Within r2SCAN+U, a (001)-oriented surface of calcium nickel cobalt fluoride CaNiCoF6 (space group P42nm) (terminated by 2 F, with Ni beneath, from the bulk band edges) is found to have an ionization potential of 6.7 eV. A (10-11)-oriented surface of cesium thallium chloride Cs3Tl2Cl9 (space group R-3c) (terminated by Cl (out of CsCl3), with CsCl2 (out of CsCl3) and Tl beneath, from the bulk band edges) was studied in HSE, where its ionization potential equals 8.2 eV. Within r²SCAN, the (101) surface of NdZnAsO (space group P4/nmm) (ending in Nd over ZnO, from the bulk band edges) (remark: 4f levels left out) is found to have an ionization potential of 3.0 eV. Within HSE, a (001)-oriented surface of cadmium zinc selenide CdZnSe2 (space group Pnma) (Se-terminated, with Cd beneath, from the bulk band edges) is found to have an ionization potential of 6.0 eV. a MgB2S4O16(11-1) slab (space group C2/c) (O-terminated, with O, O, S and MgO beneath, from the bulk band edges) was studied in HSE, where its ionization potential equals 10.9 eV. The (011) surface of CaSn2F6 (space group P-1) (ending in SnF over F, F and CaF, from the bulk band edges) was studied in r2SCAN+rVV10, where its ionization potential equals 6.5 eV. A (010)-oriented surface of gallium vanadium oxide GaVO4 (space group Cmcm) (terminated by a half-occupied layer of Ga, with 2 O beneath, from the bulk band edges) was studied in HSE, where its ionization potential equals 9.6 eV. Within HSE, a double perovskite Sr2NdSbO6(010) slab (O-terminated, with O and SrO beneath, from the bulk band edges) (remark: 4f levels left out) is found to have an ionization potential of 7.0 eV. Within r2SCAN+U, an orthorhombic perovskite NdTiO3(100) slab (terminated by 2 O, with Nd beneath, from the bulk band edges) (remark: 4f levels left out) is found to have an ionization potential of 3.3 eV. A (0001)-oriented surface of barium magnesium antimonide BaMg2Sb2 (space group P-3m1) (terminated by a half-occupied layer of Ba, with Sb beneath, from the bulk band edges) was studied in HSE (remark: The ionisation energy lies outside the usual range, so it may be wrong), where its ionization potential equals 1.8 eV. Within r²SCAN, the (111) surface of La2MgO4 (space group Cmce) (ending in Mg2O2 over O, from the bulk band edges) is found to have an ionization potential of 5.3 eV. a Na3LiP2O7(001) slab (space group C2221) (terminated by a half-occupied layer of Na, with O beneath, from the bulk band edges) was studied in HSE, where its ionization potential equals 7.2 eV. Within HSE, a (100)-oriented surface of bismuth scandium oxide BiScO4 (space group Cmmm) (O-terminated, with BiScO2 beneath, from the bulk band edges) is found to have an ionization potential of 8.7 eV. Within HSE, the (001) surface of BaSrTi2O6 (space group P4/mmm) (ending in BaO over TiO2, from the bulk band edges) is found to have an ionization potential of 3.6 eV. A (310)-oriented surface of magnesium zinc oxide Mg3ZnO4 (space group Pm-3m) (Mg2O2-terminated, with MgZnO2 beneath, from the bulk band edges) was studied in r²SCAN, where its ionization potential equals 4.5 eV. Within r²SCAN, a BaGa2B2O7(110) slab (space group Cmcm) (O-terminated, with GaO2 beneath, from the bulk band edges) is found to have an ionization potential of 6.9 eV. A (101)-oriented surface of yttrium copper oxide YCu2O4 (space group I41/a) (O-terminated, with O and 3 Cu beneath, from the bulk band edges) was studied in r²SCAN, where its ionization potential equals 6.8 eV. Measurements on SiC (phase not stated) find an ionisation energy of 6.5 eV (approximate value). The (10-10) surface of 14H-SiC (space group P3m1) (ending in Si2C2 (out of Si5C5) over Si4C4 (out of Si5C5) and Si4C4, from the bulk band edges) was studied in HSE, where its ionization potential equals 6.2 eV. A (010)-oriented surface of strontium calcium manganese oxide SrCaMn2O6 (space group Pmc21) (terminated by 2 O, with O beneath, from the bulk band edges) was studied in r2SCAN+U, where its ionization potential equals 6.6 eV. Within r²SCAN, the (110) surface of Pb2ZrTiO6 (space group P4mm) (ending in half a plane of Pb2O2 over ZrTiO4, from the bulk band edges) is found to have an ionization potential of 5.8 eV. The (001) surface of InOF (space group Fddd) (ending in half a plane of F over O, from the bulk band edges) was studied in r²SCAN, where its ionization potential equals 8.6 eV. Within r²SCAN, a LaMnSbO(101) slab (space group P4/nmm) (Sb-terminated, with MnO beneath, from the bulk band edges) is found to have an ionization potential of 4.6 eV. A (110)-oriented surface of strontium gallium phosphide Sr3Ga2P4 (space group C2/c) (GaP-terminated, with Sr beneath, from the bulk band edges) was studied in r²SCAN, where its ionization potential equals 3.7 eV. A (0001)-oriented surface of yttrium iridium oxide Y6IrO12 (space group R-3) (terminated by 3 O, with 3 O and 3 Y beneath, from the bulk band edges) was studied in r²SCAN, where its ionization potential equals 6.1 eV. A (10-1)-oriented surface of tokyoite (Ba2MnV2O8(OH)) (terminated by 2 O (out of BaO2), with Ba (out of BaO2) and 2 V beneath, from the bulk band edges) was studied in r2SCAN+U, where its ionization potential equals 5.2 eV. Within HSE, a (111)-oriented surface of iron oxide FeO (space group C2/c) (O-terminated, with 2 Fe beneath, from the bulk band edges) is found to have an ionization potential of 4.0 eV. a thortveitite-type Mg2As2O7(010) slab (Mg-terminated, with 2 O beneath, from the bulk band edges) was studied in r²SCAN, where its ionization potential equals 7.7 eV. a SnSb2Te4(10-14) slab (space group R-3m) (Te-terminated, with Sb beneath, from the bulk band edges) was studied in HSE, where its ionization potential equals 4.6 eV. a Cs2LiCo(CN)6(110) slab (space group Fm-3m) (terminated by 2 N, with 2 C beneath, from the bulk band edges) was studied in r²SCAN, where its ionization potential equals 8.0 eV. The (101) surface of LaYV2O8 (space group I-4m2) (ending in La over 2 O, from the bulk band edges) was studied in HSE, where its ionization potential equals 5.9 eV. Within r2SCAN+rVV10, an anti-Ruddlesden-Popper Sr4P2O(001) slab (space group I4/mmm) (Sr-terminated, with P beneath, from the bulk band edges) is found to have an ionization potential of 3.5 eV. a X1-Y2SiO5(100) slab (O-terminated, with YO beneath, from the bulk band edges) was studied in HSE, where its ionization potential equals 6.9 eV.